Q: What does r²SCAN give for an O atom (bonded to 1 In and 2 Ga; 3.97 Å from the defect) at an O vacancy holding one H (charge -1; as H on metal; the missing O was bonded to 3 Ga; nearest metals Ga at 1.6 Å, Ga at 1.8 Å, Ga at 2.5 Å, Ga at 3.4 Å and Ga at 3.6 Å) in amorphous In-Ga oxide (In:Ga = 1:5) (remark: such values missed their lab check; a learned potential made the glass; metals trap two of the electrons, and in HSE06 such forms are almost never as stable as charge +1)?
A: The quadrupole coupling C_Q of ¹⁷O is 5.96 MHz and the field-gradient asymmetry η is 0.35.

Task: estimate the r²SCAN result for an O atom (bonded to 4 Zn; 3.04 Å from the defect) at an O vacancy holding one H (charge -1; as H on metal; the missing O was bonded to 4 Zn; nearest metals Zn at 1.8 Å, Zn at 1.8 Å, Zn at 2.0 Å, Zn at 2.1 Å and Zn at 2.9 Å) in non-crystalline In-Zn oxide of metal composition In:Zn = 1:2 (remark: such values missed their lab check; a learned potential made the glass; it may ionize in a larger cell; metals trap two of the electrons, and in HSE06 such forms are almost never as stable as charge +1).
Answer: quadrupole coupling C_Q of ¹⁷O -1.58 MHz and field-gradient asymmetry η 0.40

Task: estimate the LAK on r2SCAN geometries result for an O atom (bonded to 3 Ga and 1 Zn at 1.88 to 2.39 Å) in amorphous Ga-Zn oxide (Ga:Zn = 5:1) (defect-free, quenched sample 5) (remark: such values missed their lab check; a learned potential made the glass).
Answer: quadrupole coupling C_Q of ¹⁷O 2.86 MHz

Q: What does LAK on r2SCAN geometries give for an O atom (bonded to 3 Ga; 3.99 Å from the defect) at interstitial H (charge -1; as H on metal; nearest metals Ga at 1.5 Å, Ga at 2.5 Å, Ga at 2.8 Å, Ga at 3.2 Å and Ga at 3.4 Å) in amorphous Ga₂O₃ (remark: such values missed their lab check; a learned potential made the glass; usually not the lowest form at this charge)?
A: The quadrupole coupling C_Q of ¹⁷O is 5.51 MHz.

Q: What does r²SCAN give for an O atom (bonded to 1 In, 1 Ga and 2 Zn; 3.50 Å from the defect) at an O vacancy with one H 4.0 Å away (charge -1; as H on metal; the missing O was bonded to 1 In, 1 Ga and 1 Zn; the metals nearest to the vacant site are Ga at 1.4 Å, In at 1.7 Å, Zn at 2.2 Å, Zn at 3.3 Å and In at 3.5 Å) in amorphous InGaZnO₄ (remark: such values missed their lab check; a learned potential made the glass; metals trap two of the electrons, and in HSE06 such forms are almost never as stable as charge +1)?
A: The quadrupole coupling C_Q of ¹⁷O is 2.36 MHz and the field-gradient asymmetry η is 0.10.

Task: estimate the r2SCAN with semicore states result for an O atom (bonded to 1 In and 3 Zn at 1.96 to 2.47 Å) in non-crystalline In-Zn oxide of metal composition In:Zn = 1:3 (defect-free, melt-quenched sample 5) (remark: such values missed their lab check; a learned potential made the glass).
Answer: quadrupole coupling C_Q of ¹⁷O -2.28 MHz

Task: estimate the LAK on r2SCAN geometries result for an O atom (bonded to 2 Ga and 1 Zn; to 3 Ga without the defect; 2.49 Å from the defect) at interstitial H (charge -1; as a hydroxyl; nearest metals Zn at 2.3 Å, Ga at 2.4 Å, Zn at 2.9 Å, Ga at 2.9 Å and Ga at 3.1 Å) in non-crystalline Ga-Zn oxide of metal composition Ga:Zn = 2:1 (remark: such values missed their lab check; a learned potential made the glass; metals trap two of the electrons; includes a lasting rearrangement of the glass; the sign means little, as η is near 1).
Answer: quadrupole coupling C_Q of ¹⁷O -4.04 MHz

Task: estimate the LAK on r2SCAN geometries result for an O atom (neighbours In at 2.05 Å (which has 4 O), In at 2.11 Å (6 O), In at 2.13 Å (4 O); 2.97 Å from the defect) at an O vacancy with one H 3.7 Å away (charge -1; as H on metal; the missing O was bonded to 2 In and 1 Ga; the metals nearest to the vacant site are In at 2.0 Å, In at 2.0 Å, In at 3.4 Å, In at 3.4 Å and In at 3.5 Å) in non-crystalline In-Ga oxide of metal composition In:Ga = 3:1 (remark: such values missed their lab check; a learned potential made the glass; metals trap two of the electrons, and in HSE06 such forms are almost never as stable as charge +1).
Answer: quadrupole coupling C_Q of ¹⁷O 4.79 MHz and field-gradient asymmetry η 0.35

Task: estimate the r2SCAN with semicore states result for an O atom (bonded to 3 In and 1 Zn at 2.08 to 2.40 Å) in amorphous In-Ga-Zn-O (In:Ga:Zn = 5:1:6) (defect-free, melt-quenched sample 7) (remark: such values missed their lab check; a learned potential made the glass).
Answer: quadrupole coupling C_Q of ¹⁷O 3.60 MHz

Task: estimate the r²SCAN result for an O atom (bonded to 2 In, 1 Ga and 1 Zn; 3.22 Å from the defect) at an O vacancy holding two H (charge 0; as two H on metals; the missing O was bonded to 3 In and 1 Zn; nearest metals In at 2.0 Å, Zn at 2.1 Å, In at 2.2 Å, In at 2.3 Å and Zn at 3.6 Å) in amorphous In-Ga-Zn-O (In:Ga:Zn = 2:1:2) (remark: such values missed their lab check; a learned potential made the glass).
Answer: quadrupole coupling C_Q of ¹⁷O 3.65 MHz and field-gradient asymmetry η 0.67

Q: What does LAK on r2SCAN geometries give for an O atom (bonded to 1 In and 2 Ga at 1.90 to 2.07 Å) in amorphous In-Ga-Zn-O (In:Ga:Zn = 3:2:1) (defect-free, melt-quenched sample 3) (remark: such values missed their lab check; a learned potential made the glass)?
A: The quadrupole coupling C_Q of ¹⁷O is 3.79 MHz.

Q: What does LAK on r2SCAN geometries give for an O atom (bonded to 2 In and 1 Ga; 3.08 Å from the defect) at an O vacancy (charge +2; the missing O was bonded to 2 In and 1 Ga; nearest metals Ga at 2.4 Å, In at 2.4 Å, In at 2.4 Å, Zn at 3.0 Å and In at 3.6 Å) in amorphous In-Ga-Zn-O (In:Ga:Zn = 1:2:1) (remark: such values missed their lab check; a learned potential made the glass)?
A: The quadrupole coupling C_Q of ¹⁷O is 6.30 MHz.

Q: What does HSE06 on r2SCAN geometries give for an O atom (bonded to 2 In and 2 Zn; 2.97 Å from the defect) at an O vacancy holding one H (charge -1; as H on metal; the missing O was bonded to 3 In and 1 Ga; nearest metals In at 2.0 Å, Ga at 2.1 Å, In at 2.2 Å, In at 2.2 Å and Zn at 3.3 Å) in amorphous In-Ga-Zn-O (In:Ga:Zn = 3:1:2) (remark: such values missed their lab check; a learned potential made the glass; it may ionize in a larger cell; metals trap two of the electrons, and in HSE06 such forms are almost never as stable as charge +1)?
A: The quadrupole coupling C_Q of ¹⁷O is 2.57 MHz.

Q: What does r2SCAN with semicore states give for an O atom (bonded to 1 In and 2 Ga at 1.79 to 2.08 Å) in non-crystalline In-Ga oxide of metal composition In:Ga = 1:2 (defect-free, melt-quenched sample 7) (remark: such values missed their lab check; a learned potential made the glass)?
A: The quadrupole coupling C_Q of ¹⁷O is 5.43 MHz.

Task: estimate the HSE06 on r2SCAN geometries result for an O atom (bonded to 2 In and 2 Zn; 2.85 Å from the defect) at interstitial H (charge -1; as H on metal; nearest metals In at 1.9 Å, In at 1.9 Å, In at 3.2 Å, In at 3.2 Å and In at 3.5 Å) in non-crystalline In-Zn oxide of metal composition In:Zn = 5:1 (remark: such values missed their lab check; a learned potential made the glass; usually not the lowest form at this charge; includes a lasting rearrangement of the glass).
Answer: quadrupole coupling C_Q of ¹⁷O 1.89 MHz

Q: What does r²SCAN give for an O atom (bonded to 3 Ga; 2.59 Å from the defect) at an O vacancy holding one H (charge +1; as H on metal; the missing O was bonded to 2 In and 2 Ga; nearest metals In at 2.1 Å, Ga at 2.2 Å, Ga at 2.4 Å, In at 2.5 Å and Zn at 2.9 Å) in amorphous In-Ga-Zn-O (In:Ga:Zn = 2:3:1) (remark: such values missed their lab check; a learned potential made the glass)?
A: The quadrupole coupling C_Q of ¹⁷O is 5.34 MHz and the field-gradient asymmetry η is 0.33.